| Formula | Symmetry | Functional | V/N [Å³/atom] |
|---|---|---|---|
| Ta10Ga6B | P-31m | r2SCAN | 15.9 |
| Sr2PdCu3Ga4 | P-4m2 | r2SCAN | 19.0 |